Computed values

Li2BeI4 [I-42m], (110) surface / r2SCAN+rVV10 / surface energy σ: 0.2 J/m^2
(010) orthorhombic Zr-Zn compound Zr3Zn11 surface [Immm] / r2SCAN / surface energy σ: 1.5 J/m^2